Computed values

Calculations on PH₃ on an a-Al₂O₃ slab with a surface density of 7.2 F per nm² (coverage 0.90 per nm², intact) with RPBE-D3//r²SCAN+rVV10 (remark: not checked against measurements; one small patch, and a learned potential made the glass; the surface is metastable, as it has a lower form) yield an adsorption energy, defined as E(adsorbate/surface) − E(surface) − E(free adsorbate) of -0.81 eV.